Simulation summary

Task: estimate the r2SCAN with independent particles and r2SCAN+rVV10's gap, at long wavelengths result for CaSnS2 (I4_1/amd, no. 141) (gap: own, wavelength: 589, thickness: 500).
Answer: independent-particle refractive index in the long-wavelength limit 3.66 and long-wavelength birefringence in the independent-particle approximation 1.116

Q: What does r2SCAN+rVV10 with independent particles and HSE06's gap, at long wavelengths give for calcium silicon nitride (Pna2_1, no. 33) (gap: HSE06, wavelength: 589, thickness: 500)?
A: The independent-particle refractive index in the long-wavelength limit is 2.06 and the long-wavelength birefringence in the independent-particle approximation is 0.016.

Task: estimate the r2SCAN with independent particles and r2SCAN+rVV10's gap, at long wavelengths result for SrSnSeS (Pmm2, no. 25) (gap: own, wavelength: 589, thickness: 500).
Answer: independent-particle refractive index in the long-wavelength limit 3.47 and long-wavelength birefringence in the independent-particle approximation 0.899

Q: What does r2SCAN+rVV10 with independent particles and HSE06's gap, at long wavelengths give for RbLiPb2Te3 (R3m) (gap: HSE06, wavelength: 589, thickness: 500)?
A: The independent-particle refractive index in the long-wavelength limit is 3.20 and the long-wavelength birefringence in the independent-particle approximation is 0.223.